Computed values

Compound; Symmetry; Case; Method; Remark; Result
Mn2SnSe4; #65; -; TM; -; net magnetic moment μ 0.00 μB per atom
ZnCd5S2Te4; #156; -; SOGGA; -; average volume per atom 29.5 Å3/atom
Y2HfGa5; I4mm; -; DFT-PBEsol; -; average volume per atom 19.3 Å3/atom
AgTeF6; #225; biaxial ε∥ = +2.4%, (111) plane; PET-MAD-S 1.6 (machine-learned potential); without LO-TO splitting; highest Γ-point phonon frequency 452 cm^-1
Hf2TiSiC4; #156; -; DFT-r2SCAN; doubtful: two programs disagree under PBEsol; directionally averaged hole effective mass (harmonic mean) 3.033 m₀
NbTaB2; #26; -; HISS; -; average volume per atom 11.2 Å3/atom
PtPd2Au; #123; -; r2SCAN-L; -; average volume per atom 16.0 Å3/atom
Y3AlSe2; #12; -; DFT-r2SCAN; -; "electronic DOS in a window of about ±0.4 eV centered on the Fermi energy 0.244 states/eV per atom; highest Γ-point phonon frequency of the simulation cell 307.2 cm^-1"
LiAl2TaO6; #58; -; DFT-r2SCAN; -; directionally averaged hole effective mass (harmonic mean) 1.671 m₀
Hf2ZrVN4; #99; -; PET-OMat-S (machine-learned potential); not the ground state; minimum optical phonon frequency ω_min at the Γ point (imaginary modes negative) 101.6 cm^-1
MgCd3SeTe3; R3m; -; DFT-r2SCAN; -; minimum optical phonon frequency ω_min at the Γ point (imaginary modes negative) 24.77 cm^-1
alpha-ThSi2-type lanthanum digermanide; -; -; DFT-PBEsol; -; enthalpy of formation -0.74 eV atom⁻¹